Crystal  Space group  System  Theory  Cutoff frequency for 50% of the phonon heat transport in 100 nm grains [cm^-1]  Cutoff frequency for 90% of the phonon heat transport in 100 nm grains [cm^-1]
trigonal BaAs₂O₆  P3̄1m, trigonal  at 300 K  r²SCAN  120  362
alpha-ferrous sulfate  Cmcm, orthorhombic  at 300 K  r2SCAN+U  97  200